DFT results

## Ru<sub>6</sub>ZnSi<sub>5</sub> (C2/m, No. 12), As atom occupying a Si lattice site (site 1 of 3), substituted fraction x = 1/10
GGA-PBEsol results
mean density of states in a window of roughly ±0.4 eV centred on E<sub>F</sub>: 0.307 states/eV per atom

## Cd<sub>2</sub>Hg<sub>3</sub>ZnS<sub>6</sub> (P3m1, No. 156), As atom occupying a S lattice site (site 5 of 6), substituted fraction x = 1/24
r2SCAN+D4 results
remark: doubtful: the moment doesn't fit the electron count, so bands are partly filled on this k-mesh
net spin magnetisation per cell: 0.746 μ_B
maximum site-projected spin moment: 0.234 μ_B

## La3Pd6Zn2Al, (10-10) film, about 10 Å thick (on the ordered crystal's own axes), with Ce for the outermost La
GGA-PBEsol results
remark: doubtful: the cells may differ in a second way, such as a distortion that only some of them made, so their differences needn't come from the stated change
mean density of states in a window of roughly ±0.2 eV centred on E<sub>F</sub>: 1.158 states/eV per atom

## ordered Mg<sub>0.2</sub>Hg<sub>0.8</sub>Se (F222, No. 22), S atom occupying a Se lattice site (site 1 of 3), substituted fraction x = 1/15
r²SCAN results
length of lattice vector a: 6.137 Å
unit-cell parameter b: 6.142 Å
unit cell dimension c: 30.46 Å
mean distance between the dopant and its 4 nearest neighbours: 2.583 Å
relative variation of the volume per atom: -0.838 %

## ScCr<sub>2</sub>Ga<sub>4</sub> (I4/mmm, No. 139)
SOGGA results
mean density of states in a window of roughly ±0.2 eV centred on E<sub>F</sub>: 0.613 states/eV per atom
spin polarisation in the vicinity of the Fermi level: 1.04 %
maximum site-projected spin moment: 0.296 μ_B

## PtGaAl4 (Fddd), neutral Pt interstitial, 24-atom cell, from the pure elements
LDA results
remark: doubtful: it includes the strain energy of another functional's geometry
E<sub>form</sub>: -0.8 eV

## rocksalt hafnium nitride, Re atom occupying a Hf lattice site, substituted fraction x = 1/16
GGA-PBEsol results
ΔE<sub>sub</sub>: 4.9 eV

## ordered MoSe<sub>0.5</sub>Te<sub>1.5</sub> (Pm, No. 6), free-standing 2D crystal, 2 monolayers
r2SCAN+rVV10+SOC results
remark: doubtful
work function: 4.5 eV

## Ta<sub>3</sub>W<sub>2</sub>Fe (P4/mmm, No. 123), neutral Fe vacancy defect, 24-atom supercell
r²SCAN results
mean radial shift ⟨Δr⟩ of the defect's first neighbours (negative if inward): -0.037 Å
maximum host-atom displacement: 0.037 Å

## VNICl<sub>3</sub>, S atom occupying a Cl lattice site (site 3 of 3) in a sheet, S doping level: 5.56%
GGA-PBEsol results
remark: doubtful
electron affinity (EA): 6.1 eV

## Fe<sub>2</sub>Pt<sub>2</sub>Ni<sub>3</sub> (C2/m, No. 12), (100) slab, film thickness 4.1 Å
GGA-PBEsol results
work function: 4.8 eV

## LaH2I (P-3m1), sheet, 2 layers
HSE06+D3 results
calculated bandgap: 3.0 eV

## TaV<sub>5</sub>C<sub>6</sub> (C2/m, No. 12)
WC results
mean density of states in a window of roughly ±0.4 eV centred on E<sub>F</sub>: 0.555 states/eV per atom

## Tl<sub>2</sub>TeCl<sub>2</sub>Br<sub>4</sub> (C2/m, No. 12), (001) slab, film thickness 12.1 Å
mTASK results
ionization energy: 6.4 eV

## TaPdNiTe<sub>3</sub> (P2<sub>1</sub>/m, No. 11), free-standing 2D crystal, 1L nanosheet
HSE06+D3(BJ) results
mean density of states in a window of roughly ±0.2 eV centred on E<sub>F</sub>: 0.191 states/eV per atom

## Rh<sub>3</sub>Cu (P-6m2, No. 187)
GGA-PBEsol results
bulk modulus B: 254 GPa

## Y<sub>4</sub>AgAl<sub>3</sub>, slab cut parallel to the (110) plane, approx. thickness 10 Å, Ga instead of the outermost Al
HISS results
mean density of states in a window of roughly ±0.2 eV centred on E<sub>F</sub>: 0.500 states/eV per atom

## Ta<sub>6</sub>Mo<sub>5</sub>Co (Immm, No. 71)
r²SCAN results
mean density of states in a window of roughly ±0.4 eV centred on E<sub>F</sub>: 0.590 states/eV per atom

## WCo<sub>2</sub>Pt (I-4m2, No. 119), (100) slab, film thickness 9.1 Å
GGA-PBEsol results
magnetization M: 0.4 μ_B/atom

## Si<sub>2</sub>Te, free-standing 2D crystal
rVV10 results
ionization energy: 4.1 eV

## SrCu (Pnma, No. 62), Hf atom occupying a Sr lattice site (7-fold site), substituted fraction x = 1/16
HSE06 results
ΔE<sub>sub</sub>: 1.7 eV

## CsH2I (Pmmn), (010) surface, 11.1 Å film
GGA-PBEsol results
calculated smallest valence-to-conduction band gap at the same k-point: 4.052 eV

## BeZnTe2 (Pmc21), (010) surface, 7.1 Å film
GGA-PBEsol results
electron affinity (EA): 3.2 eV

## GdYPd<sub>6</sub>In (P3m1, No. 156)
MACE-MPA-0 (machine-learned potential) results
bulk modulus B: 99 GPa